Calculated properties

| compound | system | functional | remark | lowest-formation-energy charge state across the whole amorphous InGaZnO₄ band gap [e] |
|---|---|---|---|---|
| Al in place of Ga with additional H near the interface of amorphous SiO₂ atop amorphous InGaZnO₄ in model 2 | 4.1 Å into the a-InGaZnO₄ from interface 1 | HISS | one site in one model; shallow levels aren't counted | 1 |
| substitutional In on an Al site near the amorphous Al₂O₃/amorphous InGaZnO₄ interface | distance to interface 1 = 0.8 Å, in a-Al₂O₃, O coordination number 4 | HISS | one site in one model; shallow levels aren't counted | 0.00 |